Computed values

When ordered MoS1.75Te0.25 in R3m, No. 160 is calculated with GFN1-xTB (tight binding), the volume is 19 Å³ per atom.
When ScZrTe in P4/nmm is calculated with MACE-MPA-0 (machine-learned potential), the energy of formation is -0.7 eV per atom.